First-principles data

Calculations on CuInSSe (I212121) (-0.75% uniaxial strain parallel to [001]) with HSE yield an average volume per atom of 23.1 Å³/atom. With LDA, we obtain for ordered Mg0.5Zn0.5S0.75Te0.25 (P3m1) an average volume per atom of 22.2 Å³/atom.